DFT results

According to DFT-r2SCAN, RhZnSn intermetallic (No. 129) has a mean Bader charge (Rh) of -0.84 e, a mean Bader charge (Zn) of 0.25 e and a mean Bader charge (Sn) of 0.58 e. According to r2SCAN shifted to the HSE06 gap, palladium fluoride (PdF2) (No. 14) has a refractive index at long wavelengths of 1.88, an electronic permittivity of 3.55, a refractive index at 589 nm of 1.99, a birefringence at long wavelengths of 0.199, a birefringence at 589 nm of 0.253 and a Abbe number of 8.1.